Simulation summary

compound, space group, theory, result
hexagonal Li2B10H10, P6422, r2SCAN, electron effective mass for density of states calculations 3.7 m0; effective density of states in the conduction band at 300 K 1.8e+20 cm⁻³; E_CB2 − E_CB1 0.00 eV; hole effective mass m_p* 42 m0; hole density-of-states effective mass 20 m0; N_V (300 K) 2.2e+21 cm⁻³
monoclinic C8H5F, P21, r2SCAN+rVV10, electron effective mass for density of states calculations 4.4 m0; effective density of states in the conduction band at 300 K 2.3e+20 cm⁻³; E_CB2 − E_CB1 0.11 eV; hole effective mass m_p* 15 m0; hole density-of-states effective mass 11 m0; N_V (300 K) 9.4e+20 cm⁻³
Tl2CeDySe4, P2/m, r2SCAN+rVV10, electron effective mass for density of states calculations 9.8 m0; effective density of states in the conduction band at 300 K 7.7e+20 cm⁻³; energy difference from the first conduction band to the next with the same spin 0.00 eV; hole density-of-states effective mass 26 m0; N_V (300 K) 3.4e+21 cm⁻³; energy offset ΔE to the next same-spin valence band 0.53 eV
orthorhombic InAt, Cmcm, r2SCAN+rVV10, electron effective mass for density of states calculations 0.28 m0; effective density of states in the conduction band at 300 K 3.7e+18 cm⁻³; E_CB2 − E_CB1 1.11 eV; hole effective mass m_p* 0.23 m0; hole density-of-states effective mass 0.48 m0; N_V (300 K) 8.3e+18 cm⁻³
tetragonal BaPbTeSe, P4/mmm, r2SCAN+rVV10, electron effective mass for density of states calculations 0.60 m0; effective density of states in the conduction band at 300 K 1.2e+19 cm⁻³; E_CB2 − E_CB1 0.11 eV; hole effective mass m_p* 0.21 m0; hole density-of-states effective mass 0.64 m0; N_V (300 K) 1.3e+19 cm⁻³
triclinic C17H15BrO2S, P-1, r2SCAN+rVV10, electron effective mass for density of states calculations 10 m0; effective density of states in the conduction band at 300 K 8.3e+20 cm⁻³; E_CB2 − E_CB1 0.00 eV; hole effective mass m_p* 14 m0; hole density-of-states effective mass 9.9 m0; N_V (300 K) 7.8e+20 cm⁻³
hexagonal Tl3OBr, P63/mmc, r2SCAN+rVV10, electron effective mass for density of states calculations 0.85 m0; effective density of states in the conduction band at 300 K 2e+19 cm⁻³; E_CB2 − E_CB1 0.31 eV; hole effective mass m_p* 0.43 m0; hole density-of-states effective mass 1.1 m0; N_V (300 K) 2.8e+19 cm⁻³
cubic LiScPdSn, F-43m, r2SCAN, electron effective mass for density of states calculations 4.6 m0; effective density of states in the conduction band at 300 K 2.5e+20 cm⁻³; E_CB2 − E_CB1 1.07 eV; hole effective mass m_p* 0.37 m0; hole density-of-states effective mass 2.0 m0; N_V (300 K) 7.2e+19 cm⁻³
monoclinic Na2BaThF8, C2, r2SCAN, electron effective mass for density of states calculations 0.70 m0; effective density of states in the conduction band at 300 K 1.5e+19 cm⁻³; E_CB2 − E_CB1 0.18 eV; hole effective mass m_p* 14 m0; hole density-of-states effective mass 12 m0; N_V (300 K) 1e+21 cm⁻³
GdSc(BO3)2, R-3, r2SCAN, electron effective mass for density of states calculations 38 m0; effective density of states in the conduction band at 300 K 5.9e+21 cm⁻³; energy difference from the first conduction band to the next with the same spin 0.00 eV; absolute energy difference between the majority- and minority-spin conduction band edges 0.42 eV; hole effective mass m_p* 1.7 m0; hole density-of-states effective mass 2.3 m0
tetragonal DyPaN2Se, I4mm, r2SCAN, electron effective mass for density of states calculations 1.5 m0; effective density of states in the conduction band at 300 K 4.7e+19 cm⁻³; E_CB2 − E_CB1 0.17 eV; hole effective mass m_p* 0.71 m0; hole density-of-states effective mass 1.8 m0; N_V (300 K) 6e+19 cm⁻³
SrSn2Se3, Immm, r2SCAN+rVV10, electron effective mass for density of states calculations 0.52 m0; effective density of states in the conduction band at 300 K 9.3e+18 cm⁻³; E_CB2 − E_CB1 0.45 eV; hole effective mass m_p* 0.17 m0; hole density-of-states effective mass 0.30 m0; N_V (300 K) 4.2e+18 cm⁻³
monoclinic SrGaOsO5, C2/c, r2SCAN, electron effective mass for density of states calculations 5.4 m0; effective density of states in the conduction band at 300 K 3.1e+20 cm⁻³; energy difference from the first conduction band to the next with the same spin 0.00 eV; hole effective mass m_p* 2.4 m0; hole density-of-states effective mass 8.0 m0; N_V (300 K) 5.7e+20 cm⁻³
elpasolite Rb2NaErF6, -, r2SCAN, electron effective mass for density of states calculations 0.50 m0; effective density of states in the conduction band at 300 K 9e+18 cm⁻³; E_CB2 − E_CB1 1.94 eV; hole effective mass m_p* 6.1 m0; hole density-of-states effective mass 20 m0; N_V (300 K) 2.2e+21 cm⁻³
K2IF7, C2/c, r2SCAN, electron effective mass for density of states calculations 6.1 m0; effective density of states in the conduction band at 300 K 3.8e+20 cm⁻³; E_CB2 − E_CB1 0.13 eV; hole effective mass m_p* 13 m0; hole density-of-states effective mass 17 m0; N_V (300 K) 1.7e+21 cm⁻³
trigonal AlCrF6, P-31c, r2SCAN+U, electron effective mass for density of states calculations 30 m0; effective density of states in the conduction band at 300 K 4e+21 cm⁻³; energy difference from the first conduction band to the next with the same spin 0.00 eV; hole effective mass m_p* 40 m0; hole density-of-states effective mass 34 m0; N_V (300 K) 4.9e+21 cm⁻³
cubic ordered Mg0.25Zn0.75Se, P-43m, r2SCAN, electron effective mass for density of states calculations 0.15 m0; effective density of states in the conduction band at 300 K 1.5e+18 cm⁻³; E_CB2 − E_CB1 1.26 eV; hole effective mass m_p* 0.80 m0; hole density-of-states effective mass 2.4 m0; N_V (300 K) 9.3e+19 cm⁻³
Na2LiNpBr6, R3, r2SCAN+rVV10, electron effective mass for density of states calculations 23 m0; effective density of states in the conduction band at 300 K 2.8e+21 cm⁻³; energy difference from the first conduction band to the next with the same spin 0.10 eV; absolute energy difference between the majority- and minority-spin conduction band edges 0.79 eV; hole effective mass m_p* 21 m0; hole density-of-states effective mass 7.8 m0
orthorhombic Fr3O4At, Imm2, r2SCAN+rVV10, electron effective mass for density of states calculations 2.8 m0; effective density of states in the conduction band at 300 K 1.2e+20 cm⁻³; E_CB2 − E_CB1 0.50 eV; hole effective mass m_p* 1.3 m0; hole density-of-states effective mass 6.7 m0; N_V (300 K) 4.4e+20 cm⁻³
orthorhombic LiInSeS, I212121, r2SCAN, electron effective mass for density of states calculations 0.29 m0; effective density of states in the conduction band at 300 K 3.9e+18 cm⁻³; E_CB2 − E_CB1 1.31 eV; hole effective mass m_p* 1.1 m0; hole density-of-states effective mass 2.4 m0; N_V (300 K) 9.3e+19 cm⁻³
3R-ZrCl2, R3m, r2SCAN+rVV10, electron effective mass for density of states calculations 2.7 m0; effective density of states in the conduction band at 300 K 1.1e+20 cm⁻³; E_CB2 − E_CB1 0.53 eV; hole effective mass m_p* 0.70 m0; hole density-of-states effective mass 3.3 m0; N_V (300 K) 1.5e+20 cm⁻³
orthorhombic NpTa3O10, Fddd, r2SCAN, electron effective mass for density of states calculations 21 m0; effective density of states in the conduction band at 300 K 2.4e+21 cm⁻³; energy difference from the first conduction band to the next with the same spin 0.00 eV; hole density-of-states effective mass 33 m0; N_V (300 K) 4.8e+21 cm⁻³; energy offset ΔE to the next same-spin valence band 0.00 eV
tetragonal Ce4ThN5H4, I-4, r2SCAN, electron effective mass for density of states calculations 9.3 m0; effective density of states in the conduction band at 300 K 7.1e+20 cm⁻³; energy difference from the first conduction band to the next with the same spin 0.01 eV; absolute energy difference between the majority- and minority-spin conduction band edges 0.35 eV; hole density-of-states effective mass 21 m0; N_V (300 K) 2.3e+21 cm⁻³
rhombohedral YZnPO, R-3m, r2SCAN, electron effective mass for density of states calculations 2.9 m0; effective density of states in the conduction band at 300 K 1.2e+20 cm⁻³; E_CB2 − E_CB1 0.37 eV; hole effective mass m_p* 0.50 m0; hole density-of-states effective mass 1.4 m0; N_V (300 K) 4e+19 cm⁻³
monoclinic KNiScS3, P21/m, r2SCAN, electron effective mass for density of states calculations 4.7 m0; effective density of states in the conduction band at 300 K 2.6e+20 cm⁻³; energy difference from the first conduction band to the next with the same spin 0.21 eV; hole effective mass m_p* 1.8 m0; hole density-of-states effective mass 3.6 m0; N_V (300 K) 1.7e+20 cm⁻³
C13H17NO3, Cc, r2SCAN+rVV10, electron effective mass for density of states calculations 5.7 m0; effective density of states in the conduction band at 300 K 3.4e+20 cm⁻³; E_CB2 − E_CB1 0.01 eV; hole effective mass m_p* 47 m0; hole density-of-states effective mass 20 m0; N_V (300 K) 2.3e+21 cm⁻³
triclinic ZnCrP2O7, P-1, r2SCAN+U, electron effective mass for density of states calculations 5.8 m0; effective density of states in the conduction band at 300 K 3.5e+20 cm⁻³; energy difference from the first conduction band to the next with the same spin 0.24 eV; absolute energy difference between the majority- and minority-spin conduction band edges 0.57 eV; hole effective mass m_p* 15 m0; hole density-of-states effective mass 12 m0
NaTlCuCl6, C2, r2SCAN+rVV10, electron effective mass for density of states calculations 15 m0; effective density of states in the conduction band at 300 K 1.4e+21 cm⁻³; energy difference from the first conduction band to the next with the same spin 0.81 eV; hole effective mass m_p* 4.1 m0; hole density-of-states effective mass 8.3 m0; N_V (300 K) 6e+20 cm⁻³
rhombohedral BaMoF6, R-3, r2SCAN+U, electron effective mass for density of states calculations 9.8 m0; effective density of states in the conduction band at 300 K 7.7e+20 cm⁻³; energy difference from the first conduction band to the next with the same spin 3.22 eV; absolute energy difference between the majority- and minority-spin conduction band edges 1.14 eV; hole effective mass m_p* 16 m0; hole density-of-states effective mass 14 m0
monoclinic Cs2Bi2US6, C2/m, r2SCAN+rVV10, electron effective mass for density of states calculations 9.7 m0; effective density of states in the conduction band at 300 K 7.6e+20 cm⁻³; energy difference from the first conduction band to the next with the same spin 0.00 eV; hole effective mass m_p* 24 m0; hole density-of-states effective mass 10 m0; N_V (300 K) 8.3e+20 cm⁻³
Sc6NpO12, R-3, r2SCAN, electron effective mass for density of states calculations 24 m0; effective density of states in the conduction band at 300 K 2.9e+21 cm⁻³; energy difference from the first conduction band to the next with the same spin 0.00 eV; absolute energy difference between the majority- and minority-spin conduction band edges 0.08 eV; hole density-of-states effective mass 21 m0; N_V (300 K) 2.5e+21 cm⁻³
monoclinic Na4P2S6, C2/m, r2SCAN, electron effective mass for density of states calculations 0.77 m0; effective density of states in the conduction band at 300 K 1.7e+19 cm⁻³; E_CB2 − E_CB1 0.70 eV; hole effective mass m_p* 1.7 m0; hole density-of-states effective mass 3.0 m0; N_V (300 K) 1.3e+20 cm⁻³